Simulation summary

Task: estimate the rev-vdW-DF2 result for subsurface interstitial N under the stepped Mo(321) surface (the most weakly bound atom of an adsorbed layer of 5.4 N atoms/nm² (3 per cell), with the others left on the surface, most stable site up to 2.15 Å deep).
Answer: ν<sub>min</sub>(N) (lowest of 3 modes, fixed host) 458 cm⁻¹, vibrational wavenumber of N in the frozen host (intermediate mode of three) 475 cm⁻¹ and highest of the three vibrational frequencies of N (host atoms fixed) 691 cm⁻¹